| compound | space group | method | ⟨ħω_p⟩ [eV] |
|---|---|---|---|
| Y₃InTe₂ | #71 | r2SCAN+rVV10, from the Fermi surface | 2.54 |
| Au₂Hg | #71 | r2SCAN+rVV10, from the Fermi surface | 9.24 |
| MgZnIn₂ | #123 | r2SCAN+rVV10, from the Fermi surface | 10.02 |
| LiBaTe₂ | #129 | r2SCAN+rVV10, from the Fermi surface | 4.30 |
| Au₂In₄Bi | #166 | r2SCAN, from the Fermi surface | 6.35 |
| Ag₄Au₂Bi | #63 | r2SCAN, from the Fermi surface | 5.79 |
| Lu5Ir3 | P63/mcm | r2SCAN, from the Fermi surface | 2.51 |
| ScTa₂S₆ | #12 | r2SCAN+rVV10, from the Fermi surface | 2.72 |
| Ag₁₂Al₁₇ | #217 | r2SCAN, from the Fermi surface | 5.75 |
| Cu₆AgAu₆ | #139 | r2SCAN, from the Fermi surface | 7.74 |
| HfOs₂ | #194 | r2SCAN, from the Fermi surface | 2.95 |
| HfTiB₄ | #191 | r2SCAN, from the Fermi surface | 4.18 |
| Ba₂BiHgO₆ | #225 | r2SCAN+rVV10, from the Fermi surface | 3.38 |
| AgO₂ | #164 | r2SCAN+rVV10, from the Fermi surface | 2.93 |
| LaMg₂Pd | #63 | r2SCAN, from the Fermi surface | 3.15 |
| SrAuHg₄ | #174 | r2SCAN, from the Fermi surface | 3.59 |